DFT results

Calculations on As4BeMgSi2 (I-4, No. 82) (-1% biaxial strain parallel to (001)) with r²SCAN yield an atomic volume of 21 Å3/atom.
With r²SCAN, we obtain for PbZrO3 (lead zirconate) (R-3, No. 148) (uniaxial ε_[0001] = +1.5%, ε_⊥ = 0) a calculated min. direct gap of 4.050 eV.
With r²SCAN, we obtain for La3S4 (Cmmm, No. 65) a bulk modulus B_0 of 55 GPa. Experiment gives La3S4 (I-43d) a bulk modulus of 74 GPa.
Calculations on Ga2Se2Te (I41md, No. 109) (biaxially strained by +1.5% in the (001) plane, cell otherwise fixed) with evGW0@r2SCAN yield a calculated min. direct gap of 3.180 eV.
With MACE-MPA-0 (machine-learned potential), we obtain for Ag2PbSnO4 (P-6m2) (remark: without LO-TO splitting) a highest Γ-point phonon frequency of 546 cm-1.
With LDA, we obtain for CrPPt5 (P4/mmm, No. 123) (ferromagnetic (001) planes stacked antiferromagnetically) a magnetization M of 0.0 μ_B/atom.
With r²SCAN, we obtain for ScZn3AlO6 (R3m) (at 1.5 GPa) an electron effective mass m* of 0.36 mₑ.
With HSE, we obtain for monoclinic aluminum niobate (-0.75% uniaxial strain parallel to [010]) a calculated min. direct gap of 5.502 eV, a m_h* (harmonic average over directions) of 2.793 mₑ, an energy difference ΔE with respect to the unstrained lattice of 0.609 meV/atom and a stress along the uniaxial loading direction (positive for tension) of -2.215 GPa.
With Stillinger-Weber (force field), we obtain for Hg2Te3Zn (Cmc21, No. 36) (remark: without LO-TO splitting) a highest Γ-point phonon frequency of 261 cm-1.
Calculations on K3NaNb4O12 (Im-3m) (-3.6% biaxial strain in the (111) plane, other dimensions held) with MVS yield a calculated min. direct gap of 2.240 eV.
Calculations on CrInF6 (R-3) with GGA-PBEsol (remark: without LO-TO splitting) yield a highest Γ-point phonon frequency of 602 cm-1.
With SevenNet-0 (machine-learned potential), we obtain for BaWO4 (I41/amd) an atomic volume of 20 Å3/atom.